DFT results

| Formula | Case | Method | Remark | Result |
|---|---|---|---|---|
| bare Ru(0001) surface | reaction [C2H5O]* + Ru(PhEt)(Et-chd) → [C2H5O]Ru(PhEt)* + Et-chd (Ru(PhEt)(Et-chd) = (1-ethyl-1,4-cyclohexadiene)(ethylbenzene)ruthenium) at a full inhibitor layer of ethanol (bound by EtOH → C2H5O* + ½ H2; 5.7 per nm²), less one molecule per cell,, 10 Pa gas pressure, 1.57 nm² cell | transition-state theory on r²SCAN+rVV10 | not checked against measurements; a spectator ligand has slipped on or left its metal; from a constrained structure, not a true saddle; the true top may be higher; with estimated vibrations | log₁₀ of the net reaction rate per surface site (s⁻¹) at 350 °C, side reactions ignored -19.3 |
| disordered RuO2/Ru(0001) with 3.8 OH nm⁻², a stand-in for ruthenium's native oxide | reaction O-H* + Mo(NMe2)4 → O-Mo(NMe2)3* + HNMe2 (Mo(NMe2)4 = tetrakis(dimethylamido)molybdenum), in-plane cell area 1.57 nm² | optB88-vdW//r²SCAN+rVV10 | not checked against measurements; its electronic state is in doubt; one patch of a glass that a learned potential made | reaction energy to the adsorbed products, relative to the separated reactants -3.95 eV; reaction energy from the separated reactants to the separated products -3.44 eV; reaction energy from the separated reactants to the separated products, with the surface annealed -3.70 eV; desorption energy of the gaseous by-product 0.51 eV |
| bare Cu(111) surface | reaction [C2H3O2]* + HfCp2Me2 → Me* + [C2H3O2]Hf(C5H5)2Me* (HfCp2Me2 = bis(cyclopentadienyl)dimethylhafnium) at a full inhibitor layer of acetic acid (bound by AcOH → C2H3O2* + ½ H2; 6.7 per nm²), 10 Pa gas pressure, 1.48 nm² cell | transition-state theory on r²SCAN+rVV10 | not checked against measurements; a product has no bond to the surface, and might desorb; with estimated vibrations | lg(k_rev/s⁻¹), T = 250 °C -8.3 |
| a-Al2O3 (7.2 OH/nm²) | reaction O-H* + GaCl3 → O-GaCl2* + HCl at a full inhibitor layer of aniline (bound by aniline + OH* → C6H6N* + H2O; 4.5 per nm²), less one molecule per cell,, 10 Pa gas pressure, 1.11 nm² cell | transition-state theory on rev-vdW-DF2//r²SCAN+rVV10 | not checked against measurements; one patch of a glass that a learned potential made; the slab has a lower form; with estimated vibrations | Arrhenius activation energy E_a with the adsorbed state as initial state, T = 250 °C 0.88 eV; log10(k/s⁻¹) from the adsorbed state at 250 °C 4.6; lg(k_rev/s⁻¹), T = 250 °C 8.5; E_a for desorption of the gaseous product (Arrhenius, 250 °C) 0.34 eV; base-10 logarithm of the product desorption rate constant in s⁻¹ at 250 °C 11.7; log10 of the reaction probability per impingement at T = 250 °C -4.0 |
| a-HfO2 (6.7 OH/nm²) | reaction O-H* + Si(nPr)Cl3 → O-Si(nPr)Cl2* + HCl (Si(nPr)Cl3 = trichloro(propyl)silane), in-plane cell area 1.19 nm² | rev-vdW-DF2//r²SCAN+rVV10 | not checked against measurements; one patch of a glass that a learned potential made; other bonds change too | reaction energy to the adsorbed products, relative to the separated reactants -0.94 eV; reaction energy from the separated reactants to the separated products -0.69 eV; desorption energy of the gaseous by-product 0.26 eV |
| a-Si3N4 with an areal density of 4.3 per nm² for NH2 and 4.3 per nm² for NH | reaction [C2H4S2]H* + Hf(NMe2)4 → [C2H4S2]Hf(NMe2)3* + HNMe2 (Hf(NMe2)4 = tetrakis(dimethylamido)hafnium) at a full inhibitor layer of 1,2-ethanedithiol (bound by ethanedithiol + NH2* → C2H5S2* + NH3; 3.4 per nm²), in-plane cell area 1.16 nm² | r²SCAN+rVV10 | one patch of a glass that a learned potential made; the reference layer relaxed to a lower form; the slab has a lower form | Bader net atomic charge of the reacting S at the saddle point -0.33 e; Bader net atomic charge of the reacting H at the saddle point 0.22 e; Bader net atomic charge of the reacting Hf at the saddle point 2.41 e; Bader net atomic charge of the reacting N at the saddle point -1.24 e |
| amorphous SiO2 with 4.1 OH per nm² | reaction O-H* + RuCpEt(CO)2 → O-RuEt(CO)2* + CpH (RuCpEt(CO)2 = dicarbonyl(cyclopentadienyl)(ethyl)ruthenium) at a full inhibitor layer of acetic acid (bound by AcOH + OH* → C2H3O2* + H2O; 3.4 per nm²), less one molecule per cell,, 1.45 nm² cell, gas at 10 Pa | transition-state theory on HSE06-D3(BJ)//r²SCAN+rVV10 | not checked against measurements; one patch of a glass that a learned potential made; the slab has a lower form; with estimated vibrations | log₁₀ of the net reaction rate per surface site (s⁻¹) at 150 °C, side reactions ignored -11.4; log₁₀ of the net reaction rate per surface site (s⁻¹) at 250 °C, side reactions ignored -9.5; log₁₀ of the net reaction rate per surface site (s⁻¹) at 350 °C, side reactions ignored -8.2 |
| bare TiN(100) surface | reaction [C4H9S]* + GaCl3 → Cl* + [C4H9S]GaCl2 at a full inhibitor layer of butanethiol (bound by BuSH → C4H9S* + ½ H2; 5.6 per nm²), less one molecule per cell,, in-plane cell area 1.78 nm² | r²SCAN+rVV10 | not checked against measurements; the reference layer relaxed to a lower form | reaction energy from the separated reactants to the separated products 0.01 eV |
| (0001) facet of wurtzite-type ZnO bearing 5.6 bridging hydroxyl (OH) groups per square nanometer | reaction Ru(tmm)(CO)3 → RuC7H6O3* (in which the surface's O-H bond parts; Ru(tmm)(CO)3 = tricarbonyl(trimethylenemethane)ruthenium) at a full inhibitor layer of (dimethylamino)trimethylsilane (bound by SiMe3(NMe2) + H* → SiC3H9* + C2H7N; 2.8 per nm²), less one molecule per cell,, in-plane cell area 1.44 nm² | ωB97M-V//r²SCAN+rVV10 | not checked against measurements; other bonds change too; the polar slab has an unscreened field | reaction energy to the adsorbed products, relative to the separated reactants -1.04 eV |
| amorphous MoO3 with 4.1 OH per nm² (a model of molybdenum's native oxide) | reaction C4H9S* + H2 → BuSH + H* at a full inhibitor layer of butanethiol (bound by BuSH + OH* → C4H9S* + H2O; 4.1 per nm²), 1.46 nm² cell | r²SCAN+rVV10 | this method missed its lab check on layers' densities and losses; a lower path may exist; one patch of a glass that a learned potential made | E_a from the adsorbed state 1.37 eV; transition-state energy relative to the separated reactants 1.30 eV |
| Si0.5Ge0.5(100) surface with each dimer's Si bearing OH and its Ge bearing H, on alternate sides of the dimer row | reaction O-H* + Ru(EtCp)2 → O-Ru(EtCp)* + EtCpH (Ru(EtCp)2 = bis(ethylcyclopentadienyl)ruthenium) at a full inhibitor layer of (dimethylamino)trimethylsilane (bound by SiMe3(NMe2) + H* → SiC3H9* + C2H7N; 3.3 per nm²), less one molecule per cell,, 10 Pa gas pressure, 1.22 nm² cell | transition-state theory on optB88-vdW//r²SCAN+rVV10 | not checked against measurements; one random arrangement of the alloy; with estimated vibrations | log₁₀ of the net reaction rate per surface site (s⁻¹) at 150 °C, side reactions ignored -14.3; log₁₀ of the net reaction rate per surface site (s⁻¹) at 250 °C, side reactions ignored -11.6; log₁₀ of the net reaction rate per surface site (s⁻¹) at 350 °C, side reactions ignored -10.1 |
| a-WO3 with 4.1 OH/nm² (W native oxide model) | reaction [C2H3O2]* + MoCl5 → Cl* + [C2H3O2]MoCl4 at a full inhibitor layer of acetic acid (bound by AcOH + OH* → C2H3O2* + H2O; 3.4 per nm²), less one molecule per cell,, in-plane cell area 1.46 nm² | HSE06-D3(BJ)//r²SCAN+rVV10 | not checked against measurements; one patch of a glass that a learned potential made | reaction energy to the adsorbed products, relative to the separated reactants -0.70 eV; reaction energy from the separated reactants to the separated products -0.01 eV |
| hydroxylated h-La2O3(0001) with 10.0 OH nm⁻² | reaction C6H6N* + H* → aniline at a full inhibitor layer of aniline (bound by aniline + OH* → C6H6N* + H2O; 3.3 per nm²), in-plane cell area 1.20 nm² | optB88-vdW//r²SCAN+rVV10 | r2SCAN+rVV10 missed its lab check on layers' densities and losses; other bonds change too; the slab has a lower form; the surface has many forms, and lower ones may exist | ΔE_rxn to the separated products 1.45 eV; desorption energy of the gaseous by-product 1.10 eV |
| bare Pt(111) surface | HfCl4 adsorbed on a full inhibitor layer of pyridine (bound by pyridine → C5H4N* + ½ H2; 4.2 per nm²), less one molecule per cell,, 10 Pa gas pressure, 1.67 nm² cell | transition-state theory on optB88-vdW//r²SCAN+rVV10 | not checked against measurements; it binds more strongly between the inhibitors; rates may be too high at low temperature; with estimated vibrations | log₁₀ of the equilibrium fractional surface coverage of the undissociated molecule at 250 °C, reactions excluded -4.8 |
| bare W(110) surface | reaction Hf(NMe2)4 → C8H23HfN4* + H* (by C-H scission; Hf(NMe2)4 = tetrakis(dimethylamido)hafnium) at a full inhibitor layer of (3-aminopropyl)triethoxysilane (bound by APTES → SiC7H18NO2* + C2H5O*; 1.3 per nm²), less one molecule per cell,, in-plane cell area 1.48 nm² | optB88-vdW//r²SCAN+rVV10 | not checked against measurements; an unconfirmed saddle | transition-state energy relative to the separated reactants -1.52 eV; E_a from the adsorbed state 0.66 eV; ΔE_TS, inhibited minus uninhibited surface, each at its best site 1.40 eV |
| pristine W-terminated WC(0001) surface | reaction [C6H6N]* + Ru(tmm)(CO)3 → [C6H6N]Ru(tmm)(CO)2* + CO (Ru(tmm)(CO)3 = tricarbonyl(trimethylenemethane)ruthenium) at a full inhibitor layer of aniline (bound by aniline → C6H6N* + ½ H2; 3.4 per nm²), less one molecule per cell,, in-plane cell area 0.88 nm² | r²SCAN+rVV10 | not checked against measurements; from a constrained structure, not a true saddle; the layer has a lower form | transition-state energy relative to the separated reactants 0.73 eV; E_a from the adsorbed state 2.48 eV |